With r2SCAN+rVV10+SOC, we obtain for a neutral Te-on-Pb antisite defect in PbCdSn2Te4 (space group P2/m, No. 10) (relative to the pure elements, supercell of 32 atoms) (remark: doubtful: it includes the strain energy of another functional's geometry) an E_form of 1.3 eV.
Calculations on a neutral Ar interstitial in YRhAu2 (space group P4/mmm, No. 123) (relative to the pure elements, supercell of 32 atoms) with DFT (r2SCAN) yield an E_form of 6.5 eV.
Calculations on a neutral Ru vacancy in NbMo2RuN4 (space group P3m1) (32-atom cell, from the pure elements) with DFT (r2SCAN) yield an E_form of -2.1 eV.
With DFT (PBEsol), we obtain for a neutral O interstitial in CdZn5S5Se (space group R3, No. 146) (relative to the pure elements, supercell of 24 atoms) an E_form of -0.1 eV.
With DFT (r2SCAN), we obtain for a neutral Zr-on-Pt antisite defect in ZrPtGa (space group P63/mmc, No. 194) (relative to the pure elements, supercell of 36 atoms) (remark: doubtful) an E_form of 2.3 eV.
With MACE-MPA-0 (machine-learned potential), we obtain for a neutral As vacancy (site 1 of 4) in In6AlAs4Sb3 (space group R3m) (42-atom cell, from the pure elements) an E_form of 1.6 eV.
Calculations on the neutral S self-interstitial in La4Cu4O4SSe3 (space group P4mm, No. 99) (relative to the pure elements, supercell of 32 atoms) with DFT (LDA) (remark: doubtful: it includes the strain energy of another functional's geometry) yield an E_form of 0.6 eV.
With PET-MAD-S 1.6 (machine-learned potential), we obtain for a neutral vacant Ta site (13-fold site) in Ta5Sb4 (space group I4/m, No. 87) (supercell size: 27 atoms, chemical potential limit: Sb-rich) an E_form of 1.0 eV.
Calculations on a neutral vacant Sn site (14-fold site) in AuSn3 (space group C2, No. 5) (supercell size: 32 atoms, chemical potential limit: Sn-rich) with DFT (PBEsol) (remark: doubtful) yield an E_form of 0.6 eV.
Calculations on a neutral Hg-on-Li antisite defect in LiHg2AlSe4 (space group I-4, No. 82) (relative to the pure elements, supercell of 40 atoms) with DFT (PBEsol) yield an E_form of 2.5 eV.
Calculations on a neutral Hf vacancy (next to 12 Fe, 3 Hf and 1 Ta) in Hf2ZrTaFe8 (space group P3m1) (36-atom cell, from the pure elements) with PET-OMat-S (machine-learned potential) yield an E_form of 2.8 eV.
Calculations on a neutral vacant Bi site in MgBi2Te4 (space group R-3m, No. 166) (relative to the pure elements, supercell of 28 atoms) with r2SCAN+D3(BJ) yield an E_form of 3.1 eV.
With DFT (r2SCAN), we obtain for a neutral Sc-on-Pt antisite defect in Sc3Pt2Au (space group P4/mmm, No. 123) (relative to the pure elements, supercell of 24 atoms) an E_form of 2.7 eV.
Calculations on the neutral Zn self-interstitial in Cd2ZnSSe2 (space group Pm, No. 6) (relative to the pure elements, supercell of 48 atoms) with PET-OMat-S (machine-learned potential) yield an E_form of 1.8 eV.
Calculations on a neutral vacant Ru site (next to 3 Hf and 5 Sc) in Sc2HfRu3 (space group P-3m1, No. 164) (relative to the pure elements, supercell of 36 atoms) with hybrid DFT (HSE06) (remark: doubtful: it includes the strain energy of another functional's geometry) yield an E_form of 2.5 eV.
With DFT (PBEsol), we obtain for a neutral vacant F site in CdOsF6 (space group R-3, No. 148) (relative to the pure elements, supercell of 32 atoms) an E_form of 4.3 eV.
With PET-OMat-S (machine-learned potential), we obtain for a neutral Hf-on-Ni antisite defect in HfZrNi4 (space group F-43m, No. 216) (relative to the pure elements, supercell of 24 atoms) an E_form of 1.2 eV.
Calculations on a neutral Cu-on-Pt antisite defect (next to 8 Al, 1 Cu and 2 Pt) in Pt4Cu2Al9 (space group P-1, No. 2) (relative to the pure elements, supercell of 30 atoms) with r2SCAN+SOC (remark: doubtful: it includes the strain energy of another functional's geometry) yield an E_form of 2.1 eV.
Calculations on a neutral B interstitial in SrRu2P2 (space group I4/mmm, No. 139) (relative to the pure elements, supercell of 25 atoms) with r2SCAN+SOC yield an E_form of 1.3 eV.
With PET-MAD-S 1.6 (machine-learned potential), we obtain for a neutral Se-on-Te antisite defect (site 3 of 3) in Pt4S2Se3Te3 (space group Pm, No. 6) (relative to the pure elements, supercell of 24 atoms) (remark: doubtful: it relaxed to a cell whose proportions differ from the given one's by over 8%) an E_form of 0.0 eV.
Calculations on a neutral Rh interstitial in Ba8RhPtAg2 (space group P2/m) (24-atom cell, from the pure elements) with vdW-DF-C09 (remark: doubtful: it includes the strain energy of another functional's geometry) yield an E_form of 0.5 eV.
Calculations on a neutral Ta-on-W antisite defect in Ta2WAl (space group P4/mmm, No. 123) (relative to the pure elements, supercell of 32 atoms) with DFT (r2SCAN) yield an E_form of 0.0 eV.
With r2SCAN+SOC, we obtain for a neutral Ru-on-Hf antisite defect (14-fold site) in Hf6RuIn2 (space group P-62m, No. 189) (relative to the pure elements, supercell of 27 atoms) (remark: doubtful: it includes the strain energy of another functional's geometry) an E_form of 0.5 eV.
With DFT (r2SCAN), we obtain for a neutral H interstitial in Zn3Se2Te (space group P3m1) (48-atom cell, from the pure elements) (remark: doubtful) an E_form of 2.1 eV.
Calculations on the neutral C self-interstitial in HfWRuC (space group P-6m2, No. 187) (relative to the pure elements, supercell of 32 atoms) with DFT (r2SCAN) yield an E_form of 0.1 eV.
Calculations on a neutral Ga-on-Y antisite defect in Y2Ga3Al3 (space group Pmmm, No. 47) (relative to the pure elements, supercell of 32 atoms) with DFT (r2SCAN) yield an E_form of 3.2 eV.
With DFT (r2SCAN), we obtain for a neutral vacant Sb site (site 1 of 4) in In6AlSb7 (space group Imm2, No. 44) (relative to the pure elements, supercell of 28 atoms) an E_form of 2.6 eV.
Calculations on a neutral Nb-on-Te antisite defect (site 2 of 4) in NbW3Se4Te4 (space group Pm, No. 6) (relative to the pure elements, supercell of 24 atoms) with rVV10 yield an E_form of 2.5 eV.
With PET-OMat-S (machine-learned potential), we obtain for a neutral H interstitial in Au3InSnBi (space group R3, No. 146) (relative to the pure elements, supercell of 24 atoms) an E_form of 0.6 eV.
Calculations on a neutral Mg vacancy in Ca6MgGa (space group I4/mmm) (32-atom cell, from the pure elements) with MACE-MPA-0 (machine-learned potential) yield an E_form of 0.3 eV.
With hybrid DFT (HSE06), we obtain for a neutral Pt-on-Y antisite (next to 5 Ga and 2 Pt) in Y4PtGa3 (space group Cm) (32-atom cell, from the pure elements) (remark: doubtful: it includes the strain energy of another functional's geometry) an E_form of 0.8 eV.
With DFT (r2SCAN), we obtain for a neutral vacant Br site in Tl2PdBr4 (space group P4/mmm, No. 123) (relative to the pure elements, supercell of 28 atoms) an E_form of 2.1 eV.